DFT results

HSEsol+SOC run on tetragonal Ru3RhSn8 (space group P422, #89), (100) in-plane biaxial strain of +2% finished: DOS within ~0.4 eV of E_F = 0.403 states/eV per atom, total energy per atom referenced to zero strain = 11.98 meV per atom, avg. in-plane stress (+ = tension) = 4.901 GPa
TASK run on orthorhombic ordered PbGe0.25Sn0.75 (space group Amm2, #38), (010) in-plane biaxial strain of -0.8% finished: computed band gap = 0.00 eV